Calculated properties

| crystal | space group | method | remark | highest zone-center phonon frequency [cm⁻¹] |
|---|---|---|---|---|
| tetragonal Zr4GeSi | P4/mcc | DFT-PBEsol | without LO-TO splitting | 334 |
| CaPd2InGa | P4/nmm | DFT-PBEsol | without LO-TO splitting | 233 |